| Crystal | Symmetry | Functional | Shear modulus μ [GPa] | Young's modulus E [GPa] |
|---|---|---|---|---|
| Co8Sc7Sn7 | R3 | r²SCAN | 56 | 138 |
| Bi4O12Ti3 | P-1 | GGA-PBEsol | 53 | 138 |
| HfO20Ta7 | P1 | r²SCAN | 67 | 172 |
| WO3 | P2/c | r²SCAN | 26 | 70 |
| Bi2Ni3S2 | C2/m | r2SCAN+rVV10 | 21 | 58 |
| ordered K0.25Na0.75B4P5 | P-4m2 | r²SCAN | 50.7 | 128 |
| Co3Si | Cmmm | r²SCAN | 95 | 249 |
| WB2 | Pmmn | r²SCAN | 253 | 600 |
| Na2Os4Si4Th | I4/mmm | r²SCAN | 52 | 130 |
| Al7As6LiS2 | Pmc21 | r2SCAN+rVV10 | 36 | 91 |
| Bi2Ni9S8 | P4/mmm | r²SCAN | 47 | 124 |
| Ti6Sn3C4 | P-6m2 | r²SCAN | 102 | 249 |
| ordered Mg0.5Zn0.5Pt | I4/mmm | r²SCAN | 68 | 180 |
| ordered In0.5Ga0.5HfSe3 | P3m1 | r2SCAN+rVV10 | 22 | 53 |
| S9Sc8Se3Tl | Cm | r²SCAN | 23 | 58 |
| KSrCa3Co8GaGe7 | I4mm | r2SCAN+rVV10 | 28 | 69 |